With a collision-limit estimate on ωB97M(2)//PBE0-D3(BJ), we obtain for the gas-phase reaction W(C6H6)2 → W(C6H6) + C6H6 (remark: not checked against measurements; far from the other functionals; a ground state's spin is unsure) a log10 of an upper bound on the high-pressure rate constant in s⁻¹ (200 °C) of -27.5 and a log10 of an upper bound on the high-pressure rate constant in s⁻¹ (300 °C) of -19.3.